Simulation summary

compound	space group	case	theory	remark	result
Au2Cu3	No. 139	-	EAM (force field)	-	minimum optical phonon frequency ω_min at the Γ point (imaginary modes negative) 77.39 cm^-1
MgCuMo2O8	P2	-	PET-OMat-S (machine-learned potential)	-	minimum optical phonon frequency ω_min at the Γ point (imaginary modes negative) 101.9 cm^-1
Au2NiPd4Pt	No. 139	-	EAM (force field)	-	minimum optical phonon frequency ω_min at the Γ point (imaginary modes negative) 70.34 cm^-1
N2PY2	No. 139	-	MACE-MPA-0 (machine-learned potential)	-	minimum optical phonon frequency ω_min at the Γ point (imaginary modes negative) 94.44 cm^-1
PtS2SnTe2	No. 44	-	PET-OMAD-S (machine-learned potential)	-	minimum optical phonon frequency ω_min at the Γ point (imaginary modes negative) 49.91 cm^-1
ClIMg4P2	No. 166	-	PET-MAD-S 1.6 (machine-learned potential)	-	minimum optical phonon frequency ω_min at the Γ point (imaginary modes negative) -75.12 cm^-1
SmScP2	R-3m	-	MACE-MPA-0 (machine-learned potential)	-	minimum optical phonon frequency ω_min at the Γ point (imaginary modes negative) 145.2 cm^-1
C4HClN2S2	No. 14	at 1.5 gigapascals	HSE06+D3(BJ)	-	minimum optical phonon frequency ω_min at the Γ point (imaginary modes negative) 37.93 cm^-1
S4VZr	No. 164	-	rVV10	-	minimum optical phonon frequency ω_min at the Γ point (imaginary modes negative) -155.3 cm^-1
Cr2Au3Cu	P4/mmm	-	PET-OMat-S (machine-learned potential)	not the ground state	minimum optical phonon frequency ω_min at the Γ point (imaginary modes negative) 64.42 cm^-1
L21 InNi2U	-	ε_biax = +3.6% in the (001) plane, all other strains zero	DFT (r2SCAN)	-	minimum optical phonon frequency ω_min at the Γ point (imaginary modes negative) -78.08 cm^-1
Cs2US4	I4/mmm	-	r2SCAN+D4	-	minimum optical phonon frequency ω_min at the Γ point (imaginary modes negative) 50.55 cm^-1
CdCo4Mg6Si4Zn	No. 8	-	SevenNet-l3i5 (machine-learned potential)	-	minimum optical phonon frequency ω_min at the Γ point (imaginary modes negative) 75.05 cm^-1
CdO3Sn	No. 167	-	SevenNet-0+D3(BJ) (machine-learned potential)	-	minimum optical phonon frequency ω_min at the Γ point (imaginary modes negative) -65.91 cm^-1
CsS2Sc	No. 166	-	MACE-MPA-0 (machine-learned potential)	-	minimum optical phonon frequency ω_min at the Γ point (imaginary modes negative) 72.17 cm^-1
CeCu2LaSn2	No. 187	-	MACE-MPA-0 (machine-learned potential)	-	minimum optical phonon frequency ω_min at the Γ point (imaginary modes negative) -38.86 cm^-1
Ta5Ti2	No. 139	-	DFT (PBEsol)	-	minimum optical phonon frequency ω_min at the Γ point (imaginary modes negative) 53.06 cm^-1
N5Zr4	No. 87	-	PET-OMAD-S (machine-learned potential)	-	minimum optical phonon frequency ω_min at the Γ point (imaginary modes negative) 105.5 cm^-1
Ni8W	No. 139	-	MEAM (force field)	-	minimum optical phonon frequency ω_min at the Γ point (imaginary modes negative) 159.8 cm^-1
GaMg5Mn2	No. 55	-	DFT (PBEsol)	-	minimum optical phonon frequency ω_min at the Γ point (imaginary modes negative) 51.72 cm^-1
AuO2Sr	No. 65	-	MACE-MPA-0 (machine-learned potential)	-	minimum optical phonon frequency ω_min at the Γ point (imaginary modes negative) 39.44 cm^-1
Ag4CoCu5	No. 156	-	PET-OMat-S (machine-learned potential)	-	minimum optical phonon frequency ω_min at the Γ point (imaginary modes negative) 24.67 cm^-1
Mg3Pd2Y	No. 191	-	DFT (PBEsol)	-	minimum optical phonon frequency ω_min at the Γ point (imaginary modes negative) 57.51 cm^-1
Ag2LiP2Yb	No. 164	-	PET-OMat-S (machine-learned potential)	-	minimum optical phonon frequency ω_min at the Γ point (imaginary modes negative) 64.34 cm^-1
AsGaIn5Sb5	No. 156	-	PET-OMAD-S (machine-learned potential)	-	minimum optical phonon frequency ω_min at the Γ point (imaginary modes negative) 23.60 cm^-1
Mg4S2SeTe	No. 156	-	DFT (PBEsol)	-	minimum optical phonon frequency ω_min at the Γ point (imaginary modes negative) 34.77 cm^-1; ε∞ (isotropic average) 4.775; long-wavelength refractive index n∞ averaged over polarisation directions 2.185
CuGe2LaZn	No. 119	-	PET-OMat-S (machine-learned potential)	-	minimum optical phonon frequency ω_min at the Γ point (imaginary modes negative) -36.35 cm^-1
CTa6	No. 162	-	DFT-LDA	-	minimum optical phonon frequency ω_min at the Γ point (imaginary modes negative) 21.53 cm^-1
wurtzite InN	P63mc	+2.25% biaxial strain in the (0001) plane, other dimensions held	DFT (PBEsol)	-	minimum optical phonon frequency ω_min at the Γ point (imaginary modes negative) 87.40 cm^-1
TiV2Ge2	P4/mbm	-	PET-MAD-S 1.6 (machine-learned potential)	-	minimum optical phonon frequency ω_min at the Γ point (imaginary modes negative) 130.3 cm^-1
Al5CdSr4	No. 38	-	SevenNet-0 (machine-learned potential)	doubtful: it relaxed to a cell whose proportions differ from the given one's by over 8%	minimum optical phonon frequency ω_min at the Γ point (imaginary modes negative) 40.90 cm^-1
Au3Si2Y	No. 191	-	PET-OMat-S (machine-learned potential)	-	minimum optical phonon frequency ω_min at the Γ point (imaginary modes negative) -59.30 cm^-1